Calculated properties

crystal, symmetry, functional, result
cubic lanthanum gallate, -, DFT (r2SCAN), average atomic basin volume of lanthanum from Bader analysis 17.6 Å³; average atomic basin volume of gallium from Bader analysis 6.3 Å³; average atomic basin volume of oxygen from Bader analysis 11.5 Å³
Cu6OF11, "P1, No. 1", DFT (r2SCAN), 3d-projected electron count per Cu site in the occupied bands 9.1; occupied Cu 3d band center relative to the valence band maximum -2.33 eV; 2p-projected electron count per O site in the occupied bands 4.9; occupied O 2p band center relative to the valence band maximum -2.96 eV; 2p-projected electron count per F site in the occupied bands 5.7; occupied F 2p band center relative to the valence band maximum -4.51 eV